Calculated properties

[an optimally tuned hybrid (PBE-based)] demicheleite-(I) (BiSI): tuned short-range exact-exchange admixture = 34.0 %, Wannier function spread (tuning orbital) = 2.96 Å²
[an optimally tuned hybrid (PBE-based)] orthorhombic NbKO3: tuned short-range exact-exchange admixture = 21.9 %, Wannier function spread (tuning orbital) = 1.24 Å²
[an optimally tuned hybrid (PBE-based)] orthorhombic yttrium aluminum oxide (Y3AlO6) in Cmc2_1: tuned short-range exact-exchange admixture = 27.1 %, Wannier function spread (tuning orbital) = 1.22 Å²
[an optimally tuned hybrid (PBE-based)] orthorhombic potassium sodium bismuth fluoride (KNa2BiF6) in Pmn2_1: tuned short-range exact-exchange admixture = 40.8 %, Wannier function spread (tuning orbital) = 0.63 Å²
[an optimally tuned hybrid (PBE-based)] rhombohedral rubidium lithium cadmium sulfide (RbLiCd3S4) in R3m: tuned short-range exact-exchange admixture = 40.3 %, Wannier function spread (tuning orbital) = 2.06 Å²
[an optimally tuned hybrid (PBE-based)] monoclinic cesium silver tantalum sulfide (Cs2AgTaS4) in C2: tuned short-range exact-exchange admixture = 27.5 %, Wannier function spread (tuning orbital) = 2.50 Å²
[an optimally tuned hybrid (PBE-based)] tetragonal potassium magnesium bismuth antimonide (K2Mg2BiSb) in P4/nmm: tuned short-range exact-exchange admixture = 38.8 %, Wannier function spread (tuning orbital) = 3.81 Å²
[an optimally tuned hybrid (PBE-based)] chalcopyrite AlCuS2: tuned short-range exact-exchange admixture = 25.9 %, Wannier function spread (tuning orbital) = 2.93 Å²
[an optimally tuned hybrid (PBE-based)] cubic scandium indium fluoride (ScInF6) in Fm-3m: tuned short-range exact-exchange admixture = 43.4 %, Wannier function spread (tuning orbital) = 0.58 Å²
[an optimally tuned hybrid (PBE-based)] tetragonal RbBF4 in I4_1/amd: tuned short-range exact-exchange admixture = 49.0 %, Wannier function spread (tuning orbital) = 1.27 Å²
[an optimally tuned hybrid (PBE-based)] monoclinic lanthanum copper sulfide (LaCuS2) in P2_1/c: tuned short-range exact-exchange admixture = 27.7 %, Wannier function spread (tuning orbital) = 2.53 Å²
[an optimally tuned hybrid (PBE-based)] tetragonal Mg3PoSe2 in I-4m2: tuned short-range exact-exchange admixture = 42.4 %, Wannier function spread (tuning orbital) = 3.04 Å²
[an optimally tuned hybrid (PBE-based)] rhombohedral rubidium telluride (Rb2Te) in R-3: tuned short-range exact-exchange admixture = 44.4 %, Wannier function spread (tuning orbital) = 3.23 Å²
[an optimally tuned hybrid (PBE-based)] CaHgO2 in R-3m: tuned short-range exact-exchange admixture = 24.9 %, Wannier function spread (tuning orbital) = 1.03 Å²
[an optimally tuned hybrid (PBE-based)] Rb2SnAs2 in Ibam: tuned short-range exact-exchange admixture = 26.0 %, Wannier function spread (tuning orbital) = 3.43 Å²
[an optimally tuned hybrid (PBE-based)] tetragonal magnesium zinc telluride (MgZn3Te4) in I-42m: tuned short-range exact-exchange admixture = 36.1 %, Wannier function spread (tuning orbital) = 3.39 Å²